DFT results

In the lab, Cr2B (tetragonal, I4/mcm) at ambient pressure shows a band gap of 0 eV (metallic, no gap). Within r²SCAN-L, dichromium boride [I4/mcm] (at 1.5 GPa) is found to have a calculated bandgap energy of 0.00 eV.
Within HSE06, Cl₂CrO₂Tl [Pmm2] (spins ferromagnetic) is found to have a calculated bandgap energy of 2.57 eV.
Cu2ZnSiSe2Te2 [C2] was studied in PBEsol, where its calculated bandgap energy equals 0.34 eV.
YAlCl6 [C2] was studied in PBEsol0, where its calculated bandgap energy equals 6.65 eV.
Experiment gives Ga2O3 (C2/m) a band gap of 4.9 eV (direct). Within PBE0@PBE, CaIrO3-type gallium oxide [Cmcm] is found to have a calculated bandgap energy of 3.83 eV.
iron zinc silicide (Fe₂ZnSi) [P4/mmm] (+1.5% uniaxial strain along [001]) was studied in PBEsol+DMFT, where its calculated bandgap energy equals 0.00 eV.
Within HSE12, lanthanum yttrium bismuth telluride (La₂YBiTe₂) [Imm2] (-1.2% uniaxial strain along [001]) is found to have a calculated bandgap energy of 0.00 eV.
Experimentally, BaS (Fm-3m) has a band gap of 3.78 eV (rock salt, indirect). Within QSGW, rock-salt barium sulfide is found to have a calculated bandgap energy of 4.13 eV.